First-principles data

| formula | symmetry | case | method | result |
|---|---|---|---|---|
| YScNi2Al | Imm2 | - | r2SCAN meta-GGA | shear modulus μ 39.5 GPa; Young's modulus (Y) 105 GPa; Poisson's ratio σ 0.33; density 5.32 g/cc; modulus of hydrostatic compression 105 GPa; A^U 0.85 |
| AlNbRu2 | P4/mmm | 99Ru Mössbauer spectroscopy | r2SCAN meta-GGA | isomer shift at Ru nuclei with respect to a metallic Ru absorber -0.20 mm/s; e²qQ for Ru -0.32 mm/s; EFG tensor eigenvalue Vzz for Ru -4.15 ×10²¹ V/m²; electric field gradient asymmetry η at the ruthenium nucleus 0.00 |
| ZrV2Te6 | C2/m | - | r2SCAN+rVV10 | magnetic moment 0.34 μ_B/atom |
| Al2Ba2Zn | Immm | - | r2SCAN meta-GGA | mean net atomic charge of Ba from Bader analysis 1.09 e; mean net atomic charge of Zn from Bader analysis -1.56 e; mean net atomic charge of Al from Bader analysis -0.31 e |
| Al2Ca2Zn | C2/m | - | r2SCAN meta-GGA | ratio of absorption cross-section to particle volume for a small sphere suspended in water at wavelengths of 400 to 700 nm 21 μm²/μm³; ratio of absorption cross-section to particle volume for a small sphere suspended in water at wavelengths of 700 to 1350 nm 5.6 μm²/μm³ |
| MoRu2Zn | Fm-3m | - | r2SCAN meta-GGA | density of electronic states at εF 0.19 per eV per atom |
| Ag2Au2In | C2/c | - | r2SCAN meta-GGA | reflectivity at 450 nm 64 %; reflectivity at 550 nm 78 %; reflectivity at 633 nm 84 %; reflectivity at 650 nm 84 % |
| P2Se6TbTl | P2_1 | - | r2SCAN+rVV10 shifted to the HSE06 gap | static index of refraction (electronic only) 2.77; electronic contribution to the dielectric constant 7.69; optical constant n at 589 nm 3.07; optical birefringence (λ → ∞) 0.095; birefringence at 589 nm 0.097; photon energy at which the direct absorption coefficient reaches 1 μm⁻¹ 2.42 eV |
| Nb14PtTa | Cmmm | - | r2SCAN meta-GGA | interband ε2 at 0.5 eV 122; interband ε2 at 0.75 eV 58; interband ε2 at 1 eV 49; interband ε2 at 1.25 eV 35; interband ε2 at 1.5 eV 27; interband ε2 at 2 eV 23 |
| C2H6K3O8P | P-1 | - | r2SCAN+rVV10 shifted to the HSE06 gap | static index of refraction (electronic only) 1.52; electronic contribution to the dielectric constant 2.30; optical constant n at 589 nm 1.53; optical birefringence (λ → ∞) 0.071; birefringence at 589 nm 0.075; constringence 74 |
| barium aluminum pentafluoride (BaAlF5) | P2_12_12_1 | - | r2SCAN shifted to the HSE06 gap | refractive index at 589 nm for light polarized along a 1.48; refractive index for 589 nm light polarised parallel to the b-axis 1.48; c-axis refractive index at 589 nm 1.49 |
| Ga5MgRu | P4/mmm | - | r2SCAN meta-GGA | ε1 at 633 nm -2.4; ε2 at 633 nm 31 |
| Ag2HgGeSe3S | Cm | - | r2SCAN+rVV10 | density 6.30 g/cc |
| AuOTi3 | Cmcm | - | r2SCAN meta-GGA | volume 14.1 Å^3/atom |
| AlAsS3 | C2/m | - | r2SCAN+rVV10 | As–S nearest-neighbor distance 2.23 Å; Al–S nearest-neighbor distance 2.33 Å |
| FHNa2O | P2_1/m | - | r2SCAN+rVV10 | electron effective mass 0.54 m0 |